DFT results

When the holmium thallium selenide HoTlSe2 [R-3m, No. 166] is calculated with HSE06 (remark: doubtful), the calculated E_g is 1.4 eV. We ran GW (G0W0@r²SCAN) on the copper zirconium tin oxide Cu4ZrSnO6 [Cm, No. 8] and found that its calculated E_g is 0.6 eV. When the scandium zinc aluminum oxide ScZn3AlO6 [R3m, No. 160] is calculated with LDA, the calculated E_g is 2.1 eV. We ran HSE06 on the zirconium cobalt phosphide ZrCo2P2 [I4/mmm, No. 139] and found that its calculated E_g is 0.0 eV. When TiRhCu2Ni2 intermetallic [Imm2, No. 44] is calculated with HISS, the calculated E_g is 0.0 eV. When the lanthanum gallium iron oxide La4Ga3FeO12 [P-1, No. 2] is calculated with rMS-RPBEl, the calculated E_g is 1.0 eV. We ran LAK on TiTaRe2Mo2 intermetallic [Imm2, No. 44] (at p = 20 GPa) and found that its calculated E_g is 0.0 eV. When GeGa4STe6 [P-3m1] is calculated with HSE06, the calculated E_g is 0.0 eV.